Computed values

When a neutral missing N atom (V_N) in Mg₂SnGeN₄ in Pmn2₁ (N-rich) is calculated with r2SCAN+rVV10, the formation enthalpy is 2.76 eV.

We ran G0W0 with spin-orbit coupling on Zn₂SiTe₄ in I4̄ and found that its calculated energy gap is 1.67 eV.